| Formula | Case | Functional | Remark | Result |
|---|---|---|---|---|
| α-cristobalite SiO2(101) with 4.9 single silanols per nm² | etch step (*NH)(*O)2SiF + HCl(g) → (*NH)(*O)SiClF + *OH (HCl breaking the Si-O back bond; NH in place of one of the site's O neighbours), 1.63 nm² cell | transition-state theory on HSE06-D3(BJ)//r2SCAN+rVV10 with a CCSD(T) cluster correction | r2SCAN+rVV10 missed its lab check on barriers | log10 of the rate of passage through the TS in s⁻¹ per free site from the gas-phase reactant at 1 Torr and 25 °C -22.4; log10 of the rate of passage through the TS in s⁻¹ per free site from the gas-phase reactant at 1 Torr and 250 °C -11.8; log10 of the rate of passage through the TS in s⁻¹ per free site from the gas-phase reactant at 1 Torr and 600 °C -6.1; log10 k (k in s⁻¹, reaction from the adsorbed state, 25 °C) -17.7; log10 k (k in s⁻¹, reaction from the adsorbed state, 250 °C) -4.9; log10 k (k in s⁻¹, reaction from the adsorbed state, 600 °C) 1.9 |
| otherwise H-terminated Ge(110) | reaction SiF4(g) → SiF3* + F* (dissociative adsorption) at two bonded surface atoms (bare Ge and bare Ge), 1.36 nm² cell | transition-state theory on HSE06-D3(BJ)//r2SCAN+rVV10 with a ωB97M-V cluster correction | r2SCAN+rVV10 missed its lab check on barriers; a higher saddle may lie on the way | log rate (base 10, s⁻¹ per free site) with the gas at 1 Torr as the initial state, at 300 °C -3.2; log rate (base 10, s⁻¹ per free site) with the gas at 1 Torr as the initial state, at 400 °C -2.4; log rate (base 10, s⁻¹ per free site) with the gas at 1 Torr as the initial state, at 500 °C -1.9; log10 of the surface reaction rate constant in s⁻¹, starting from the adsorbed state, at 300 °C 4.6; log10 of the surface reaction rate constant in s⁻¹, starting from the adsorbed state, at 400 °C 5.6; log10 of the surface reaction rate constant in s⁻¹, starting from the adsorbed state, at 500 °C 6.4 |
| β-Si3N4(0001) substrate with reactive-site densities of 6.0 NH2/nm² and 6.0 NH/nm² | reaction Ni(CO)4 → Ni(CO)3* + CO (neutral ligand's displacement), 1.50 nm² cell | transition-state theory on ωB97M-V//r2SCAN+rVV10 | not checked against measurements | log rate (base 10, s⁻¹ per free site) with the gas at 1 Torr as the initial state, at 100 °C -4.2; log rate (base 10, s⁻¹ per free site) with the gas at 1 Torr as the initial state, at 200 °C -2.6; log rate (base 10, s⁻¹ per free site) with the gas at 1 Torr as the initial state, at 300 °C -1.6; log rate (base 10, s⁻¹ per free site) with the gas at 1 Torr as the initial state, at 400 °C -0.8; log10 of the surface reaction rate constant in s⁻¹, starting from the adsorbed state, at 100 °C 2.3; log10 of the surface reaction rate constant in s⁻¹, starting from the adsorbed state, at 200 °C 4.8 |